Simulation summary

Crystal	Space group	Theory	Result
Sr2MnTiO5	Ima2	r²SCAN+U	EFG V_zz (Sr) -6.53 ×10²¹ V/m²; quadrupole asymmetry parameter for strontium 0.42; Sr quadrupolar coupling constant C_Q (absolute value) 48.2 MHz; highest-frequency Sr NQR line 7.91 MHz; EFG V_zz (Mn) 4.85 ×10²¹ V/m²; quadrupole asymmetry parameter for manganese 0.18
Cs2SnP4O13	P-1	r2SCAN	EFG V_zz (Sn) 4.99 ×10²¹ V/m²; quadrupole asymmetry parameter for tin 0.39
C4H5AgN4S2	P-1	r²SCAN+rVV10	EFG V_zz (Ag) -7.15 ×10²¹ V/m²; quadrupole asymmetry parameter for silver 0.51
PbY2CoO6	P21/c	r²SCAN+U	EFG V_zz (Pb) 7.20 ×10²¹ V/m²; quadrupole asymmetry parameter for lead 1; EFG V_zz (Y) -10.2 ×10²¹ V/m²; quadrupole asymmetry parameter for yttrium 0.97; EFG V_zz (Co) 8.75 ×10²¹ V/m²; quadrupole asymmetry parameter for cobalt 0.87
Ba2Mg2CuP3	P63/mmc	r2SCAN	EFG V_zz (Ba) -7.07 ×10²¹ V/m²; quadrupole asymmetry parameter for barium 0.00; Ba quadrupolar coupling constant C_Q (absolute value) 40.3 MHz; highest-frequency Ba NQR line 20.2 MHz; EFG V_zz (Mg) 0.26 ×10²¹ V/m²; quadrupole asymmetry parameter for magnesium 0.00
Ca7Ag2Au2	Imm2	r2SCAN	EFG V_zz (Ag) -3.94 ×10²¹ V/m²; quadrupole asymmetry parameter for silver 0.38
RbGa(NH2)4	P4/n	r²SCAN+rVV10	EFG V_zz (Rb) -0.138 ×10²¹ V/m²; quadrupole asymmetry parameter for rubidium 0.00; Rb quadrupolar coupling constant C_Q (absolute value) 0.446 MHz; highest-frequency Rb NQR line 0.223 MHz; EFG V_zz (Ga) -1.53 ×10²¹ V/m²; quadrupole asymmetry parameter for gallium 0.00
K7TaAs4	Pmn21	r²SCAN+rVV10	EFG V_zz (Ta) 2.54 ×10²¹ V/m²; quadrupole asymmetry parameter for tantalum 0.70; Ta quadrupolar coupling constant C_Q (absolute value) 194 MHz; highest-frequency Ta NQR line 39.5 MHz